Formula; Space group; Functional; Remark; Mixing energy relative to Fe₃Ge and Co₃Ge in the Pm3̄m structure [meV/atom]
tetragonal CoFe₂Ge; P4/mmm; MACE-MPA-0 (machine-learned potential); doubtful: the cell and its end members may not have kept one structure; -17.50
tetragonal Co₅FeGe₂; I4/mmm; MACE-MPA-0 (machine-learned potential); doubtful: the cell and its end members may not have kept one structure; -14.36